First-principles data

According to r2SCAN meta-GGA, LiMn₂CuAs₂ (space group P4/nmm) has a bulk modulus of 63 GPa.